DFT results

| Formula | Space group | Case | Method | Remark | PAW-sphere p spin population of the atom [electrons] |
|---|---|---|---|---|---|
| B4 zinc monoxide | - | Ag_Zn-V_O pair, charge 0, spin 1/2, about Cs symmetry, nucleus: O with 4 Zn at 1.94 to 2.00 Å, 4.35 Å from the atom with the most spin, mean of 2 alike | HSE06 | this charge is never the stable one | 0.019 |
| wurtzite aluminium nitride | - | B_Al-V_Al pair, charge -1, spin 1, about C1 symmetry, nucleus: N with 1 B at 1.59 Å and 2 Al at 1.94 to 1.95 Å, with the most spin | HSE06 | - | 0.523 |
| hafnium(IV) silicate (HfSiO4) | I41/amd | La_Hf-P_Si pair, charge -1, spin 1/2, about C1 symmetry, nucleus: O with 1 P at 1.67 Å and 2 Hf at 2.07 to 2.21 Å, 1.67 Å from the atom with the most spin | HSE06 | this charge is never the stable one | 0.120 |
| α-Al2O3 | R-3c | Hg on Al's site, charge 0, spin 1/2, about C1 symmetry, nucleus: O with 3 Al at 1.80 to 1.92 Å and 1 Hg at 2.09 Å, 2.83 Å from the atom with the most spin | HSE06 | - | 0.033 |
| HfO2 | Pca21 | Ti on Hf's site, charge -2, spin 1, about C1 symmetry, nucleus: O with 3 Hf at 2.11 to 2.17 Å and 1 Ti at 2.19 Å, 2.19 Å from the atom with the most spin | HSE06 | the electron may be partly the host's own | 0.002 |
| hexagonal lanthanum sesquioxide | - | Ni_La, charge 0, spin 3/2, about C3v symmetry, nucleus: O with 1 Ni at 1.86 Å and 3 La at 2.53 to 2.59 Å, 1.86 Å from the atom with the most spin, mean of 3 alike | HSE06 | - | 0.199 |
| disilicon dinitride oxide (Si2N2O) | Cmc21 | B_Si-P_Si pair, charge -1, spin 1/2, about C1 symmetry, nucleus: N with 1 B at 1.59 Å, 1 P at 1.68 Å and 1 Si at 1.74 Å, 1.68 Å from the atom with the most spin | HSE06 | this charge is never the stable one | 0.066 |
| hexagonal boron nitride | - | Al_B-Be_B pair, at the measured lattice, charge +1, spin 1, about C1 symmetry, nucleus: N with 1 B at 1.42 Å, 1 Be at 1.58 Å and 1 Al at 1.79 Å, with the most spin | HSE06 | - | 0.480 |